First-principles data

According to LAK on r2SCAN geometries, an O atom (bonded to 2 Ga and 1 Zn at 1.82 to 2.20 Å) in a-InGaZnO₄ (sample 6, generated by quenching, no defect introduced) (remark: such values missed their lab check; a learned potential made the glass) has a ¹⁷O quadrupolar coupling constant C_Q of 5.31 MHz.